With r²SCAN, we obtain for Ti3Sb [I4/mcm] (remark: the magnetic order is undecided) a total magnetic moment per atom of 0.00 μB per atom.
With r²SCAN, we obtain for the Ni3Ca5 (001) surface [C2/m, #12] (NSP calculation) a WF of 2.52 eV.
With r2SCAN+rVV10, we obtain for ZnInAsSe [P-4m2] an average volume per atom of 25.5 Å3/atom.
With G0W0 with the Bethe-Salpeter equation (from r2SCAN), we obtain for usovite (Al2MgCaBa2F14) a theoretical optical bandgap at the G0W0/BSE level of 10.83 eV, a lowest zero-momentum exciton energy EX (G0W0/BSE) of 10.83 eV and a theoretical exciton binding energy included in the optical gap of 1.37 eV.
Calculations on Ca2V3O8 [C2/m] with HSE yield an average volume per atom of 12.0 Å3/atom.
With r2SCAN+DMFT at 600 K with a fixed double counting, paramagnetic, we obtain for Co2Si [Pnma] (double counting: fixed, bands: r2scan, kelvin: 600) a PM-state E_gap (DMFT) of 0.0 eV, a largest long-lived local moment of the paramagnet along a single axis from dynamical mean-field theory of 0.24 Bohr magnetons and a largest DMFT instantaneous local moment m_inst along the spin quantisation axis of 1.37 Bohr magnetons. Experiment gives Co2Si (Pnma) a band gap of 0 eV (metallic, no gap).
With r2SCAN+U, we obtain for Fe3O2(O2)3 [R-3m] an average volume per atom of 10.8 Å3/atom.
Calculations on the (010) surface of RbTlGeS3 [C2/m] with r2SCAN+rVV10 yield an ionization potential (IP) of 5.21 eV.